Computed values

[PBEsol] Sb2Se3 [P2_1/m]: b lattice parameter = 3.987 Å, cell parameter along the c axis = 10.53 Å, mass per unit volume = 5.616 g/cm³, average nearest-neighbour interatomic distance = 2.737 Å, interaxial angle β in the conventional cell = 97.93 deg; vs observed: Sb2Se3 (Pnma): density 5.81 g/cm³ (300 K)
[rVV10] SeF4 [P2_1], P = 0.5 GPa: b lattice parameter = 5.279 Å, cell parameter along the c axis = 5.553 Å, mass per unit volume = 3.392 g/cm³, average nearest-neighbour interatomic distance = 1.813 Å, shortest Se–neighbor distance in the first coordination shell = 1.744 Å